{"formula": "gas-phase dissociative ionization e⁻ + HfCp2(OMe) → HfCp(OMe)⁺ + Cp + 2 e⁻", "xc": "PBE0-D3(BJ)//ωB97X-D3(BJ)", "remark": "not checked against measurements", "thermochemical threshold energy at 0 K [eV]": 10.15}
{"formula": "the gas-phase dissociative ionization e⁻ + Ir(CO)3(NO) → Ir(CO)3 + NO⁺ + 2 e⁻", "xc": "r2SCAN-D4//ωB97X-D3(BJ)", "remark": "not checked against measurements", "thermochemical threshold energy at 0 K [eV]": 11.97}
{"formula": "the gas-phase dissociative electron attachment e⁻ + GeMe2(OMe) → GeMe2 + OCH3⁻", "xc": "B2GP-PLYP-D3(BJ)//ωB97X-D3(BJ)", "remark": "not checked against measurements; a structure keeps a stray imaginary mode", "thermochemical threshold energy at 0 K [eV]": 1.23}
{"formula": "gas-phase dissociative electron attachment e⁻ + NEtMe → CH3NCHCH3 + H⁻", "case": "parent molecule: ethylmethylaminyl radical", "xc": "ωB97M-V//ωB97X-D3(BJ)", "remark": "not checked against measurements", "thermochemical threshold energy at 0 K [eV]": 0.50}
{"formula": "gas-phase dissociative ionization e⁻ + Al(tBu)Cl2 → AlCl2⁺ + tBu + 2 e⁻", "xc": "B2GP-PLYP-D3(BJ)//ωB97X-D3(BJ)", "remark": "not checked against measurements", "thermochemical threshold energy at 0 K [eV]": 10.79}
{"formula": "RhF2⁻ formation by electron attachment to gas-phase RhF3 with loss of a neutral fluorine atom", "xc": "r2SCAN-D4//ωB97X-D3(BJ)", "remark": "not checked against measurements", "thermochemical threshold energy at 0 K [eV]": 0.54}
{"formula": "the gas-phase ion-pair formation e⁻ + IrOCl → IrCl⁺ + O⁻ + e⁻", "xc": "ωB97M-V//ωB97X-D3(BJ)", "remark": "not checked against measurements; unsure, as CCSD(T) disagrees", "thermochemical threshold energy at 0 K [eV]": 12.48}
{"formula": "the gas-phase ion-pair formation e⁻ + CoF2(OH) → CoF2⁺ + OH⁻ + e⁻", "xc": "r2SCAN-D4//ωB97X-D3(BJ)", "remark": "not checked against measurements", "thermochemical threshold energy at 0 K [eV]": 11.63}
{"formula": "the gas-phase dissociative ionization e⁻ + AlCl2(hfac) → AlCl(hfac) + Cl⁺ + 2 e⁻", "case": "hfac: hexafluoroacetylacetonato", "xc": "ωB97M-V//ωB97X-D3(BJ)", "remark": "not checked against measurements", "thermochemical threshold energy at 0 K [eV]": 17.50}
{"formula": "gas-phase dissociative electron attachment e⁻ + SiMe2 → SiMe + CH3⁻", "xc": "r2SCAN-D4//ωB97X-D3(BJ)", "remark": "not checked against measurements", "thermochemical threshold energy at 0 K [eV]": 3.04}
{"formula": "the gas-phase dissociative ionization e⁻ + Rh(MeCp)(C4H6) → Rh(C4H6) + MeCp⁺ + 2 e⁻", "case": "ligand: butadiene", "xc": "ωB97M-V//ωB97X-D3(BJ)", "remark": "not checked against measurements; a ground state's spin is unsure", "thermochemical threshold energy at 0 K [eV]": 12.23}
{"formula": "gas-phase dissociative ionization e⁻ + Ti(NMe2)3 → Ti(NMe2)2⁺ + NMe2 + 2 e⁻", "xc": "r2SCAN-D4//ωB97X-D3(BJ)", "remark": "not checked against measurements", "thermochemical threshold energy at 0 K [eV]": 9.18}
{"formula": "gas-phase ion-pair formation e⁻ + Si(NMe2)3(OH) → Si(NMe2)3⁺ + OH⁻ + e⁻", "xc": "B2GP-PLYP-D3(BJ)//ωB97X-D3(BJ)", "remark": "not checked against measurements", "thermochemical threshold energy at 0 K [eV]": 8.74}
{"formula": "CoO⁻ formation by electron attachment to gas-phase CoO2 with loss of a neutral oxygen atom", "xc": "ωB97M-V//ωB97X-D3(BJ)", "remark": "not checked against measurements; a ground state's spin is unsure; spin-contaminated", "thermochemical threshold energy at 0 K [eV]": 1.81}
{"formula": "the gas-phase dissociative ionization e⁻ + ZnCl2(thf) → ZnCl2⁺ + THF + 2 e⁻", "case": "thf: tetrahydrofuran", "xc": "r2SCAN-D4//ωB97X-D3(BJ)", "remark": "not checked against measurements", "thermochemical threshold energy at 0 K [eV]": 12.04}
{"formula": "gas-phase dissociative ionization e⁻ + WOCl4(SMe2) → WCl4(SMe2) + O⁺ + 2 e⁻", "xc": "PBE0-D3(BJ)//ωB97X-D3(BJ)", "remark": "not checked against measurements", "thermochemical threshold energy at 0 K [eV]": 19.35}